First-principles data

| Compound | Space group | Functional | Result |
|---|---|---|---|
| NaBiGe<sub>2</sub>Cl<sub>8</sub> | P-1 | r2SCAN+rVV10 | theoretical direct band gap with SOC 2.37 eV |
| C6H8Be2F6N4 | C2/c | r2SCAN + SOC | SOC-corrected r2SCAN band gap 3.94 eV |
| C<sub>8</sub>H<sub>5</sub>CuN<sub>2</sub>O<sub>2</sub> | P2<sub>1</sub>/c | r2SCAN+rVV10 | elastic constant C<sub>44</sub> 10.7 GPa; elastic constant C<sub>55</sub> 3.5 GPa; elastic constant C<sub>66</sub> 13.6 GPa; elastic constant C<sub>15</sub> -0.2 GPa; elastic constant C<sub>25</sub> 1.1 GPa; elastic constant C<sub>35</sub> 3.9 GPa |
| C<sub>18</sub>H<sub>8</sub>B<sub>2</sub>N<sub>4</sub>O<sub>4</sub> | P-1 | r2SCAN+rVV10 | splitting of the top two valence bands 0.07 eV |
| ScIrAl5 | P4/mmm | DFT (r2SCAN) | incompressibility 114 GPa |
| HfFe<sub>3</sub>Si<sub>2</sub> | C2/m | DFT (r2SCAN) | mean Bader charge on hafnium atoms 1.67 e; mean Bader charge on iron atoms -0.18 e; mean Bader charge on silicon atoms -0.57 e |
| K<sub>3</sub>Na<sub>2</sub>InO<sub>4</sub> | P2<sub>1</sub>/c | DFT (r2SCAN) | Pugh ratio (K/G) 2.30; longitudinal elastic wave velocity (v<sub>l</sub>) 4.71 km s⁻¹; S-wave velocity V<sub>S</sub> 2.47 km s⁻¹; v<sub>m</sub> 2.76 km s⁻¹; T<sub>Debye</sub> 316 K; κ<sub>L</sub>,min 0.79 W/(m·K) |
| Co<sub>8</sub>O<sub>2</sub>(AsO<sub>6</sub>)(AsO<sub>4</sub>)<sub>2</sub> | C2/m | r2SCAN+U | mean atomic volume 10.8 Å³/atom |
| BaSrCa<sub>6</sub> | P-6m2 | DFT (r2SCAN) | elastic shear modulus 6.4 GPa; elastic modulus 16.7 GPa; Poisson ratio (ν) 0.31; ρ<sub>calc</sub> 2.03 g cm⁻³; bulk modulus B 14.7 GPa; A<sub>U</sub> 1.1 |
| CaYbBr<sub>4</sub> | Cmmm | DFT (r2SCAN) | non-SOC r2SCAN band gap 1.08 eV |
| ZrMn<sub>2</sub>Ge<sub>2</sub> | I4/mmm | DFT (r2SCAN) | zirconium 4d density of states at the Fermi energy per eV per zirconium atom 0.68; manganese 3d density of states at the Fermi energy per eV per manganese atom 0.65; germanium 4s density of states at the Fermi energy per eV per germanium atom 0.007; germanium 4p density of states at the Fermi energy per eV per germanium atom 0.12 |
| Tl<sub>2</sub>PbSnF<sub>6</sub> | P1 | DFT (r2SCAN) | occupation n_2p per F atom 5.6; DOS-weighted average of E − E<sub>VBM</sub> over occupied F 2p states -3.81 eV |